Calculations on Ca on Sc's site in ScAl7N8 in Cm (an ordered alloy) with r2SCAN with HSE06 band edges + a polaron self-interaction correction (remark: such peaks were too low in GaN; this method missed its lab check on levels) yield a peak emission energy Eem for electron capture at charge 0 (if radiative) of 2.92 eV.
Calculations on a free-standing (0001) slab, 0.23 nm thick, of titanium in No. 194 (1-atomic-layer slab) with PBEsol on rescaled r2SCAN geometries (remark: this method missed its lab check on elements' work functions) yield an electron work function of 4.15 eV.